* monoclinic InAu₆Zr (space group C2/m, No. 12): r2SCAN optical reflectivity R at 450 nm 59 %, optical reflectivity R at 550 nm 61 %, optical reflectivity R at 633 nm 65 %, optical reflectivity R at 650 nm 66 %
* Sc5N4 (space group R-3m): r2SCAN average Bader charge of Sc 1.68 e, average Bader charge of N -1.93 e
* tetragonal RuNiLaRaO₆ (space group I-4, No. 82): HSE06 calculated energy gap 2.52 eV
* monoclinic V₃GaO₈ (space group Cm, No. 8): r²SCAN+U B/G 2.39, longitudinal sound velocity 7.37 km/s, transverse acoustic velocity 3.82 km/s, mean sound velocity vm 4.28 km/s, Debye temperature 566 K, minimum lattice contribution to the thermal conductivity 1.7 W/m-K
* tetragonal InHf₂ (space group I4/mmm, No. 139): r2SCAN real permittivity ε′ at 633 nm 5.6, imaginary part of the dielectric function at 633 nm 26
* AgHg2BS4 (space group Pmn21): r²SCAN shifted to the HSE06 gap calculated energy difference ΔE (absorption onset minus band gap) 0.07 eV, direct optical absorption onset E_onset at 10 μm⁻¹ 2.80 eV, direct absorption coefficient at 589 nm 4.8 per μm, photovoltaic efficiency limit of a 0.5 μm film from direct optical transitions 27.3 %
* tetragonal Sn₄Au₃Ba (space group P4/mmm, No. 123), Mössbauer hyperfine parameters of 119Sn: r2SCAN Sn Mössbauer isomer shift with respect to CaSnO₃ or SnO₂ 2.35 mm/s, ΔEQ(Sn) -0.31 mm/s, Vzz at the Sn nucleus 3.47 ×10²¹ V/m², EFG asymmetry parameter η at the Sn site 0.76
* orthorhombic NiVGe (space group Pnma, No. 62): r2SCAN NN Ni–Ge separation 2.33 Å, NN V–Ge separation 2.57 Å
* orthorhombic Nb₃Ag₂TeSe₆ (space group Amm2, No. 38): r2SCAN CIELAB lightness L* 68, colour parameter a* 0.00, CIE b* -1, chroma (C*ab) 1
* C7H5BrO2 (space group C2/c): r²SCAN+rVV10 me* 14.00 mₑ
* cubic Sr₃N₂ (tristrontium dinitride) (space group Ia-3, No. 206): r2SCAN NN Sr–N separation 2.62 Å
* monoclinic Al₃Er₂Si₂ (space group C2/m, No. 12): r2SCAN real permittivity ε′ at 633 nm 4.8, imaginary part of the dielectric function at 633 nm 29